Simulation summary

HfZr3Co4Ni4In4 in P-43m by BEEF-vdW → density of states within about 0.4 eV of the Fermi energy 0.759 states/eV per atom, spin polarisation of the electronic states near the Fermi level -13.03 %, highest spin moment of any atom 0.944 Bohr magnetons
La₂Pd₂Cu in C2/m, No. 12, silver atom occupying a copper lattice site, sublattice concentration 1/6 by DFT (r2SCAN) → lattice constant a 9.706 angstrom, unit-cell parameter b 5.691 angstrom, c lattice constant 4.620 angstrom, average bond length at the dopant site (4 nearest neighbors) 2.817 angstrom, ΔV_atom/V_atom 0.906 %
FeNi5P in P4/mmm by DFT (r2SCAN) → density of states within about 0.4 eV of the Fermi energy 0.476 states/eV per atom, spin polarisation of the electronic states near the Fermi level -28.48 %, highest spin moment of any atom 3.411 Bohr magnetons
In₃N₂P in P1, No. 1, silicon atom occupying a nitrogen lattice site (site 2 of 4), sublattice concentration 1/16 by DFT-PBEsol (remark: doubtful) → ΔE_sub 1.24 eV
MoAl₅ in P6₃22, No. 182, beryllium atom occupying an aluminum lattice site (site 1 of 3), sublattice concentration 1/40 by DFT (r2SCAN) → ΔE_sub 0.89 eV
Sr₃MnNi₂O₉ in P-3m1, No. 164 by DFT-PBEsol → density of states within about 0.4 eV of the Fermi energy 0.962 states/eV per atom, spin polarisation of the electronic states near the Fermi level 29.36 %, highest spin moment of any atom 1.690 Bohr magnetons
RuBiO4 in P21/c, (001) surface, 3.7 Å film by PBEsol+DMFT → calculated energy gap 0.00 eV
Co₈NiPt₂ in Cm, No. 8 by PET-OMat-S (machine-learned potential) → G_VRH 89.34 GPa, Hill-averaged Young's modulus 218.3 GPa, highest Gamma-point phonon wavenumber of the calculated cell 244.0 cm-1, mixing energy relative to Co₈Ni₃ and Co₈Pt₃ in the C2/m structure 1.331 meV atom⁻¹, Hill-averaged Poisson ratio 0.222, vL (polycrystal) 4.607 km/s
Cd₃Zn₃S₂Te₂Se₂ in Pm, No. 6 by Stillinger-Weber (force field) → G_VRH 30.05 GPa, Hill-averaged Young's modulus 77.85 GPa, highest Gamma-point phonon wavenumber of the calculated cell 417.6 cm-1, mixing energy relative to Cd₃Zn₃S₂Se₄ and Cd₃Zn₃S₂Te₄ in the Pm structure 0.296 meV atom⁻¹, Hill-averaged Poisson ratio 0.295, vL (polycrystal) 4.386 km/s
EuPdP in P6₃/mmc, No. 194, (11-20) surface plane, 4.1 Å thin film by DFT (r2SCAN) → E_vac − EF 3.38 eV
MgHgZn₂TeSe₃ in P1, No. 1 by DFT (r2SCAN) → conduction-band effective mass 0.12 m₀
Pt5NiGe4 in Amm2, (010) surface, 6.9 Å film by DFT (r2SCAN) (remark: doubtful) → density of states within about 0.2 eV of the Fermi energy 0.413 states/eV per atom
Zr₂PtPdGa₂ in P-6m2, No. 187, neutral vacant gallium site (next to 3 Pt), 36-site supercell by r2SCAN+SOC → density of states within about 0.4 eV of the Fermi energy 0.651 states/eV per atom
Sr₂FeO₃ in Immm, No. 71, (0 0 1) surface plane, 12.4 Å thin film by DFT-PBEsol (remark: doubtful) → E_surf 0.59 J/m^2
Bi₂OS₂, nanosheet by DFT-PBEsol → IP 5.31 eV
AuGa, (10-10)-oriented film, thickness ~10 Å, Pb replacing the outermost Ga atoms by DFT-PBEsol → E_vac − EF 3.79 eV